DFT results

Hf3NbN4 in Cmmm was studied in PET-OMAD-S (machine-learned potential) (remark: without LO-TO splitting), where its maximum zone-center phonon frequency (no LO-TO splitting) equals 575 cm^-1.
Within MACE-MPA-0 (machine-learned potential), ordered Sn₀.₂Ge₀.₂Si₀.₆ in #160 (remark: without LO-TO splitting) is found to have a maximum zone-center phonon frequency (no LO-TO splitting) of 406 cm^-1.
In₆SbAs₂P₃ in #157 (biaxial ε∥ = -1%, (0001) plane) was studied in GFN1-xTB (tight binding) (remark: without LO-TO splitting), where its maximum zone-center phonon frequency (no LO-TO splitting) equals 335 cm^-1.
Within PBEsol+D3(BJ), LiBeAs in P4/nmm (+0.75% biaxial strain in the (110) plane) (remark: without LO-TO splitting) is found to have a maximum zone-center phonon frequency (no LO-TO splitting) of 583 cm^-1.